Simulation summary

According to r2SCAN meta-GGA, Ba2HoRuO6 in Fm-3m has a formation enthalpy of -2.8 eV per atom.
In the lab, CsMnCl3 (CsMnCl3-I, rhombohedral, R-3m) shows a formation enthalpy of -228.8 kcal/mol (298 K, solution calorimetry). At the r2SCAN+U+rVV10 level, hexagonal CsMnCl3 in P63/mmc shows a formation enthalpy of -2.0 eV per atom.
When Li2CO3 (C2/c) is measured, the formation enthalpy is -1215.9 kJ/mol (298 K). According to r2SCAN meta-GGA, orthorhombic Li2CO3 in C2221 has a formation enthalpy of -2.0 eV per atom.
According to rVV10, orthorhombic Cs4SnF6 in Imm2 has a formation enthalpy of -2.7 eV per atom.
According to r2SCAN meta-GGA, La6OsInPb in Immm has a formation enthalpy of -0.4 eV per atom.
At the DFT (PBE) level, rhombohedral DyPdPtIn in R-3m shows a formation enthalpy of -0.9 eV per atom.
According to r2SCAN+rVV10, Y(OH)S·H2O in Pmm2 has a formation enthalpy of -1.7 eV per atom.
According to DFT (PBE), cubic ScCo2Al in Fm-3m has a formation enthalpy of -0.5 eV per atom.
At the r2SCAN+rVV10 level, rhombohedral CsSnSbSe3 in R3m shows a formation enthalpy of -0.6 eV per atom.
According to r2SCAN meta-GGA, tetragonal CaBe2Ge2 in P4/nmm has a formation enthalpy of -0.3 eV per atom.
At the r2SCAN+rVV10 level, rhombohedral Ba3Nb2O8 in R-3 shows a formation enthalpy of -3.2 eV per atom.
At the r2SCAN+rVV10 level, orthorhombic CoMnS2 in Pna21 shows a formation enthalpy of -0.8 eV per atom.